## Rb2ZrCl4Br2 (space group I4/mmm)
DFT-HSE06 results
remark: doubtful
directionally averaged hole effective mass (harmonic mean): 1.366 m_e

## Na2ClI (space group I-42d)
r2SCAN+D3(BJ) results
directionally averaged hole effective mass (harmonic mean): 6.334 m_e

## CaZn2Al2Se6 (space group P1)
MS1 results
directionally averaged hole effective mass (harmonic mean): 1.125 m_e

## Al3PBi2 (space group P3m1)
TASK results
directionally averaged hole effective mass (harmonic mean): 0.194 m_e

## Cd5Hg2S6Se (space group Imm2)
DFT-r2SCAN results
directionally averaged hole effective mass (harmonic mean): 0.329 m_e

## MgPb4S5 (space group R3m)
DFT-r2SCAN results
directionally averaged hole effective mass (harmonic mean): 1.011 m_e

## Cd2HgZnS4 (space group P3m1)
DFT-r2SCAN results
directionally averaged hole effective mass (harmonic mean): 0.343 m_e

## Mg2Zn3SeTe4 (space group R3m)
DFT-r2SCAN results
directionally averaged hole effective mass (harmonic mean): 0.322 m_e

## Cs2SnBrCl3I2 (space group Fmm2)
DFT-PBEsol results
remark: doubtful
directionally averaged hole effective mass (harmonic mean): 0.879 m_e

## Rh4As4Se3S (space group R3)
DFT-r2SCAN results
directionally averaged hole effective mass (harmonic mean): 0.376 m_e
max. Γ phonon freq. (computed cell): 347.6 1/cm
enthalpy of mixing ΔH_mix from the P213 end members RhAsS and RhAsSe: 8.823 meV atom⁻¹

## Cs5AuO2Te (space group P4/mmm)
PBEsol+U results
remark: doubtful
directionally averaged hole effective mass (harmonic mean): 1.665 m_e

## Ba4SbCl5 (space group Immm)
vdW-DF-C09 results
remark: doubtful
directionally averaged hole effective mass (harmonic mean): 0.519 m_e

## BaMgO2 (space group Cmcm)
DFT-PBEsol results
directionally averaged hole effective mass (harmonic mean): 1.355 m_e
Hill shear modulus: 41.18 GPa
E_Hill: 107.8 GPa
max. Γ phonon freq. (computed cell): 673.4 1/cm
VRH Poisson's ratio: 0.308
aggregate compressional wave velocity VP: 5.345 km s⁻¹

## CsSrP (space group P4/nmm)
DFT-r2SCAN results
directionally averaged hole effective mass (harmonic mean): 1.062 m_e

## Mg4OTe3 (space group R3m)
DFT-r2SCAN results
directionally averaged hole effective mass (harmonic mean): 0.460 m_e

## Sr2SiGeN4 (space group I-4)
DFT-r2SCAN results
directionally averaged hole effective mass (harmonic mean): 1.302 m_e
max. Γ phonon freq. (computed cell): 860.6 1/cm
enthalpy of mixing ΔH_mix from the I-42d end members SrGeN2 and SrSiN2: 4.983 meV atom⁻¹